First-principles data

formula, symmetry, functional, result
Au₆Ag₂Ge, #65, r2SCAN meta-GGA, Au–Ge nearest-neighbor distance 2.69 angstrom; d_NN(Au–Au) 2.74 angstrom; d_NN(Ag–Ag) 2.84 angstrom
N₂H₈S₂O₅, #62, r2SCAN+rVV10, N–H nearest-neighbor distance 1.02 angstrom; S–O nearest-neighbor distance 1.47 angstrom
titanium(IV) pyrophosphate, #14, r2SCAN meta-GGA, P–O nearest-neighbor distance 1.51 angstrom; Ti–O nearest-neighbor distance 1.92 angstrom
G-cerium pyrosilicate, -, r2SCAN+U, Si–O nearest-neighbor distance 1.61 angstrom; Ce–O nearest-neighbor distance 2.29 angstrom
ScMn₂Tl₃Te₆, #12, r2SCAN+rVV10, Mn–Te nearest-neighbor distance 2.85 angstrom; Sc–Te nearest-neighbor distance 2.91 angstrom; Tl–Te nearest-neighbor distance 3.30 angstrom
ordered Zr₀.₇₅Ti₀.₂₅Au, #99, r2SCAN meta-GGA, Zr–Au nearest-neighbor distance 2.81 angstrom; Ti–Au nearest-neighbor distance 2.83 angstrom
C₁₂H₁₂AgN₃O₃S, #2, r2SCAN+rVV10, C–H nearest-neighbor distance 1.08 angstrom; O–N nearest-neighbor distance 1.24 angstrom; C–N nearest-neighbor distance 1.34 angstrom; d_NN(C–C) 1.38 angstrom; C–S nearest-neighbor distance 1.83 angstrom; Ag–N nearest-neighbor distance 2.30 angstrom
GaIrFeMn, #216, r2SCAN meta-GGA, Fe–Ga nearest-neighbor distance 2.58 angstrom; Mn–Fe nearest-neighbor distance 2.58 angstrom; Mn–Ir nearest-neighbor distance 2.58 angstrom
AuK₅O₂, #63, r2SCAN+rVV10, K–O nearest-neighbor distance 2.52 angstrom; K–Au nearest-neighbor distance 3.28 angstrom
CoFeP₂O₈, #1, r2SCAN+U, P–O nearest-neighbor distance 1.51 angstrom; Co–O nearest-neighbor distance 1.87 angstrom; Fe–O nearest-neighbor distance 1.90 angstrom
Rh₃Ni₃S₈, #166, r2SCAN meta-GGA, Ni–S nearest-neighbor distance 2.19 angstrom; Rh–S nearest-neighbor distance 2.35 angstrom
TlCs₂SbF₆, #146, r2SCAN meta-GGA, Sb–F nearest-neighbor distance 2.01 angstrom; Tl–F nearest-neighbor distance 2.51 angstrom; Cs–F nearest-neighbor distance 2.96 angstrom
BiMg₅Sb₂, #71, r2SCAN+rVV10, Mg–Sb nearest-neighbor distance 2.76 angstrom; Mg–Bi nearest-neighbor distance 3.25 angstrom
Al₃ZnY₂, #194, r2SCAN meta-GGA, d_NN(Al–Al) 2.72 angstrom; Zn–Al nearest-neighbor distance 2.76 angstrom; Y–Al nearest-neighbor distance 3.21 angstrom
Au₂Cu₆Rh, #191, r2SCAN meta-GGA, d_NN(Cu–Cu) 2.37 angstrom; d_NN(Au–Au) 2.64 angstrom; d_NN(Rh–Rh) 2.64 angstrom
ordered ScIn₀.₇₅Al₀.₂₅, #123, r2SCAN meta-GGA, Sc–Al nearest-neighbor distance 2.99 angstrom; Sc–In nearest-neighbor distance 3.13 angstrom
Ba₃AsAt₂, #12, r2SCAN+rVV10, Ba–As nearest-neighbor distance 3.24 angstrom; Ba–At nearest-neighbor distance 3.52 angstrom
Rh₄Ti, #87, r2SCAN meta-GGA, Ti–Rh nearest-neighbor distance 2.66 angstrom
C₂H₅ClN₄, #14, r2SCAN+rVV10, H–N nearest-neighbor distance 1.02 angstrom; C–H nearest-neighbor distance 1.08 angstrom; C–N nearest-neighbor distance 1.31 angstrom; H–Cl nearest-neighbor distance 2.00 angstrom
ordered SrGa₃.₅Al₀.₅, #115, r2SCAN meta-GGA, d_NN(Ga–Ga) 2.52 angstrom; Ga–Al nearest-neighbor distance 2.64 angstrom; Sr–Ga nearest-neighbor distance 3.36 angstrom
Fr₆H₅F, #12, r2SCAN+rVV10, Fr–F nearest-neighbor distance 3.08 angstrom; Fr–H nearest-neighbor distance 3.16 angstrom
Pd₆Mg₂BAs, #2, r2SCAN meta-GGA, Pd–B nearest-neighbor distance 2.05 angstrom; Pd–As nearest-neighbor distance 2.41 angstrom; Mg–Pd nearest-neighbor distance 2.69 angstrom
Cd₂PdRhLi₄, #115, r2SCAN meta-GGA, Li–Cd nearest-neighbor distance 2.70 angstrom; Rh–Cd nearest-neighbor distance 2.70 angstrom; d_NN(Li–Li) 2.72 angstrom; Li–Pd nearest-neighbor distance 2.74 angstrom
Cu₂Ag₂O₃, #141, r2SCAN meta-GGA, Cu–O nearest-neighbor distance 1.90 angstrom; Ag–O nearest-neighbor distance 2.08 angstrom